Computed values

compound; functional; remark; result
cubic LaMg2 (110) grown on cubic Bi4Ge3O12 (110); r2SCAN+rVV10; this method failed a lab check: work of separation; work of separation 3.83 J/m^2
Ga/c-BN (110) metal-semiconductor junction; r²SCAN; -; energy per unit interface area 3.41 J/m^2